Mg2Ir5B2P (P4/mbm) by r2SCAN => permittivity at 633 nm (ε1) 6.5, permittivity at 633 nm (ε2) 17
VFeNiSi (F-43m) by r2SCAN => permittivity at 633 nm (ε1) 11, permittivity at 633 nm (ε2) 20
Sc3InAl2 (P4/mmm) by r2SCAN => permittivity at 633 nm (ε1) 0.59, permittivity at 633 nm (ε2) 17
Ti4Ir5Zn (P4/mmm) by r2SCAN => permittivity at 633 nm (ε1) 9.9, permittivity at 633 nm (ε2) 26
Ti4WGa3 (I4/mmm) by r2SCAN => permittivity at 633 nm (ε1) 8.8, permittivity at 633 nm (ε2) 28
TiRhSi2 (Pnma) by r2SCAN => permittivity at 633 nm (ε1) 17, permittivity at 633 nm (ε2) 30
Sc6PtSe2 (P-62m) by r2SCAN => permittivity at 633 nm (ε1) -4.8, permittivity at 633 nm (ε2) 17
Rh8AuB5 (C2/m) by r2SCAN => permittivity at 633 nm (ε1) -3.7, permittivity at 633 nm (ε2) 16
Mg5Ni3 (C2/c) by r2SCAN => permittivity at 633 nm (ε1) -6.9, permittivity at 633 nm (ε2) 16
HfPd6Cu2 (C2/m) by r2SCAN => permittivity at 633 nm (ε1) -6.1, permittivity at 633 nm (ε2) 24
Y2Au5Zn5 (Pmmm) by r2SCAN => permittivity at 633 nm (ε1) -9.3, permittivity at 633 nm (ε2) 9.5
TaNiB3 (Cmcm) by r2SCAN => permittivity at 633 nm (ε1) 4.1, permittivity at 633 nm (ε2) 22
Sc3Rh2Si3 (Cmcm) by r2SCAN => permittivity at 633 nm (ε1) 2.7, permittivity at 633 nm (ε2) 17
Sr2Au2Al (C2/c) by r2SCAN => permittivity at 633 nm (ε1) -9.6, permittivity at 633 nm (ε2) 11
Ca3Ge3Si (C2/m) by r2SCAN => permittivity at 633 nm (ε1) 6.4, permittivity at 633 nm (ε2) 13
Sc2ZrZnC (P4/mmm) by r2SCAN => permittivity at 633 nm (ε1) 9.8, permittivity at 633 nm (ε2) 12